Calculated properties

With r²SCAN, we obtain for Y2 Zn3 (Fdd2, No. 43) a magnetic polarization J of 0.069 T and a spin polarization at the Fermi level of -18 %. Calculations on Fe1 Pd2 Rh5 (I4/mmm, No. 139) with r²SCAN yield a magnetic polarization J of 0.57 T and a spin polarization at the Fermi level of -9 %. Calculations on Fr2 Np2 S5 (Cmce, No. 64) with r2SCAN+rVV10 yield a magnetic polarization J of 0.28 T. Calculations on Mn5Fe5Si6 (Amm2) with r²SCAN yield a magnetic polarization J of 1.48 T and a spin polarization at the Fermi level of -45 %. With r2SCAN+rVV10, we obtain for Pb1 Rb2 S8 U3 (R3m, No. 160) a magnetic polarization J of 0.15 T. With r²SCAN, we obtain for Co1 Hf1 Ni2 (P4/mmm, No. 123) a magnetic polarization J of 0.19 T and a spin polarization at the Fermi level of -89 %. Calculations on Co1 Fe2 Ti3 (P4/mmm, No. 123) with r²SCAN yield a magnetic polarization J of 0.16 T and a spin polarization at the Fermi level of 55 %. Calculations on Co1 Ni1 Pd1 Pt1 (I-4m2, No. 119) with r²SCAN yield a magnetic polarization J of 0.85 T and a spin polarization at the Fermi level of -69 %.